According to r2SCAN on r2SCAN+rVV10 geometries, a surface Mo atom (bonded to 10 Mo, and to C of the adsorbate; level with the adsorbate-free surface's top heavy atom; one of 2 alike) beside intact adsorbed RuCpEt(CO)2 on clean Mo(110) surface (0.89 nm⁻² coverage) has a ground-state QTAIM charge of Mo of 0.24 e, a final-state Bader charge of Mo, including the core-hole charge of -0.24 e and an initial-state ΔBE(Mo 3d5/2) range across like atoms (max − min) of 0.21 eV.